With N12, we obtain for Li3MgW2Pd18 (I4mm, No. 107) a density of states within about 0.4 eV of the Fermi level of 0.803 states/eV per atom.

With rev-vdW-DF2, we obtain for ordered Sn0.375Si0.625C (P3m1, No. 156) a density of states within about 0.4 eV of the Fermi level of 0.188 states/eV per atom.

With HSE06, we obtain for ScCu4As2 (P42/mnm, No. 136) a density of states within about 0.4 eV of the Fermi level of 0.224 states/eV per atom.

With PBEsol, we obtain for Ti2VTe4 (P-1) (+2.4% biaxial strain in the (001) plane) a density of states within about 0.4 eV of the Fermi level of 0.780 states/eV per atom, a largest spin moment on one atom of 1.873 μB, an energy relative to the unstrained cell of 7.522 meV/atom and a mean in-plane stress, positive in tension of 2.079 GPa.

With r²SCAN, we obtain for Fe2Co3Ga (P-3m1, No. 164) (biaxial ε_∥ = +1%, (0001) plane) a density of states within about 0.4 eV of the Fermi level of 0.288 states/eV per atom, a spin polarisation near the Fermi level of 10.16 % and a largest spin moment on one atom of 2.986 μB.

With PBEsol, we obtain for LaAg2AlPb (I4mm, No. 107) (100% unlike-species pairs, I4mm ordering) a density of states within about 0.4 eV of the Fermi level of 0.410 states/eV per atom.

With HSE06+D3(BJ), we obtain for C18H8N4Te2 (C2/m, No. 12) (at a pressure of 1 GPa) a density of states within about 0.4 eV of the Fermi level of 0.064 states/eV per atom.

Calculations on C2H10N2Te5 (P21212, No. 18) with LDA yield a density of states within about 0.4 eV of the Fermi level of 0.151 states/eV per atom.